## one adsorbed Sb atom on the bare (100) surface of TiN
RPBE results
remark: not checked against measurements; the program warned about an electronic state
atomic adsorption energy with respect to the isolated atom (negative means binding): -1.850 eV

## free-standing Al2O3(001) (θ parent phase, C2/m, thickness of 6 cation layers), indexed on a 11.8 × 2.9 × 5.6 Å cell, 2×1 cell, with 1 × (3 O replaced by 2 N) on each face per 34 Å² cell
one-shot HSE06 on r2SCAN+rVV10 orbitals and geometries results
remark: not checked against measurements; the k-mesh can miss a band edge
ionisation energy (mean of both faces): 8.04 eV
electron affinity averaged over both surfaces: 3.36 eV
calculated energy gap (counting any surface states): 4.7 eV

## HfSb (hafnium antimonide) [P213], after r2SCAN structural relaxation
r2SCAN+SOC results
ρ₀λ product (constant mean free path approximation): 19.2 ×10⁻¹⁶ Ω m²

## α-cristobalite SiO2(101) terminated by 4.9 non-geminal single silanol groups per nm², reaction O-MoCl4* + H2O → O-MoCl3(OH)* + HCl (co-reactant's ligand exchange; following O-H* + MoCl5 → O-MoCl4* + HCl; the grafted Mo is bonded to one O of the surface), in-plane supercell area 1.63 nm²
transition-state theory on rev-vdW-DF2//r2SCAN+rVV10 results
remark: r2SCAN+rVV10 missed its lab check on barriers; a lower path may exist; the products lie above the transition state
log₁₀ of the rate of crossing the barrier from the gas, per free site, in s⁻¹, at p = 1 Torr and T = 200 °C: 2.0
log₁₀ of the rate of crossing the barrier from the gas, per free site, in s⁻¹, at p = 1 Torr and T = 300 °C: 1.8
log₁₀ of the rate of crossing the barrier from the gas, per free site, in s⁻¹, at p = 1 Torr and T = 400 °C: 1.7
log10 of the rate constant in s⁻¹ from the adsorbed state at 100 °C: 1.6
log10 of the rate constant in s⁻¹ from the adsorbed state at 200 °C: 3.9
log10 of the rate constant in s⁻¹ from the adsorbed state at 300 °C: 5.4

## hydroxylated monoclinic ZrO2(-111), with 4.5 bridging OH per nm², C atom (in C2F3O2; bonded to 2 O and C) of reacted CF3COOH (split into C2F3O2 (on Zr) and H (on O)), coverage 0.75 per nm²
HSE06 ΔSCF on r2SCAN+rVV10 geometries results
remark: its lab check passed, but had no case like this; other products may be lower; less sure, as electrons probably drifted into a level that the hole pulls down
C 1s XPS binding energy referred to the vacuum level of the surface before adsorption and calibrated to a single measured peak: 294.32 eV

## gas-phase reaction C6H5NH2 + Si(OCH3)(OSiH3)3 → CH3OH + Si(OSiH3)3(NHC6H5), second reactant: a molecular model of a methoxy group; surface modeled: silica
transition-state theory with Eckart tunneling on ωB97M-V//ωB97X-D3(BJ) results
remark: not checked against measurements
base-10 logarithm of the high-pressure-limit probability of reaction per collision at 100 °C: -26.5
base-10 logarithm of the high-pressure-limit probability of reaction per collision at 200 °C: -22.8
base-10 logarithm of the high-pressure-limit probability of reaction per collision at 300 °C: -20.3
base-10 logarithm of the high-pressure-limit probability of reaction per collision at 400 °C: -18.6

## amorphous In-Ga-O with In:Ga = 1:5, In atom (bonded to 6 O; 3.90 Å from the defect) at an O vacancy (charge +2; the missing O was bonded to 3 Ga; nearest metals Ga at 2.0 Å, Ga at 2.2 Å, Ga at 2.3 Å, Ga at 3.2 Å and Ga at 3.9 Å)
DFT-r2SCAN results
remark: such values missed their lab check, which had only other elements; a learned potential made the glass
C_Q(¹¹⁵In): 159 MHz
η_Q: 0.89

## a free-standing (001) film of 6 cation layers cut from tetragonal (P42/nmc) Hf0.5Zr0.5O2, indexed on a 3.6 × 3.6 × 5.2 Å cell, Hf and Zr in alternate planes, with 2 HF taken up on each face per 26 Å² cell
r2SCAN+rVV10 results
remark: not checked against measurements; it may have no barrier to the lower form; sensitive to the arrangement of H; only metastable; the k-mesh can miss a band edge
ionisation energy (mean of both faces): 7.63 eV
electron affinity averaged over both surfaces: 3.09 eV
calculated energy gap (counting any surface states): 4.5 eV